Within DLPNO-CCSD(T)/CBS//B3LYP-D4 plus ωB97M-V/SMD solvation, the aqueous cleavage of the Si-Si bond of SiH(SiH3)(OH)-SiH3 (a cluster model of silicon) by NH2O⁻ (3 further explicit waters, etchant at 1 mol/L, associative path) (remark: this method missed its lab check) is found to have a Gibbs free energy of the reactant complex relative to the separated reactants at 25 °C of -19.2 kJ/mol, a first transition-state free energy with respect to infinitely separated reactants (silicon–oxygen bond formation and hydrogen transfer, 25 °C) of 13.3 kJ/mol, a free energy of intermediate 1 (adduct) at 25 °C with respect to the separated reactants of -11.4 kJ/mol, a G_rel of the second TS (Si–Si bond rupture, 25 °C, zero at the isolated reactants) of 19.6 kJ/mol, a G_rel of intermediate 2 after bond scission and attachment of a new group to the center (25 °C, reference: separated reactants) of 1.7 kJ/mol and a Gibbs free energy change at 25 °C from the isolated reactants to the third transition state (transfer of hydrogen) of 3.1 kJ/mol.

the aqueous oxidation of the Si-Sb bond of SiH2(OH)-SbH2 (a cluster model of antimony-doped silicon) by H2O2 with HF (3 more explicit waters, c(etchant) = 1 mol/L, etchant preassembled, oxidation in one step) was studied in ωB97M-V/C-PCM//B3LYP-D4 (remark: this method missed its lab check), where its Gibbs free energy of the reactant complex relative to the separated reactants at 25 °C equals 22.4 kJ/mol, its Gibbs energy of the transition state relative to the separated reactants (Si-O forms, Sb-O forms, Si-Sb breaks, O-O breaks and 3 H transfers, 25 °C) equals 94.4 kJ/mol and its G_rel of the product complex (25 °C, reference: infinitely separated reactants) equals -426.9 kJ/mol.